{"compound": "tetragonal Mn₂Ag", "space_group": "I4/mmm, #139", "method": "DFT (LDA)", "remark": "not the ground state", "net spin moment [μ_B/atom]": 2.29}
{"compound": "trigonal TiMnTe₄", "space_group": "P3̄m1, #164", "method": "HSE12s", "net spin moment [μ_B/atom]": 0.55}
{"compound": "rhombohedral WMoRuCo₃", "space_group": "R3m, #160", "method": "DFT-r2SCAN", "net spin moment [μ_B/atom]": 0.89}
{"compound": "InMnGaCl6", "space_group": "P312", "system": "spins ferromagnetic", "method": "AM05", "net spin moment [μ_B/atom]": 0.56}
{"compound": "tetragonal MnPt₇Si₂", "space_group": "I4/mmm, #139", "method": "SOGGA", "net spin moment [μ_B/atom]": 0.42}
{"compound": "TiCo7", "space_group": "Fm-3m", "system": "-2.25% biaxial strain in the (001) plane, other dimensions held", "method": "DFT-r2SCAN", "remark": "doubtful", "net spin moment [μ_B/atom]": 1.28}
{"compound": "trigonal La₆Mn₂InGaS₁₄", "space_group": "P3, #143", "system": "spins alternating (0001) planes", "method": "rMS-RPBEl", "net spin moment [μ_B/atom]": 0.00}
{"compound": "orthorhombic IrRh₂Fe₃Cu₂", "space_group": "Fmmm, #69", "method": "DFT-r2SCAN", "net spin moment [μ_B/atom]": 1.46}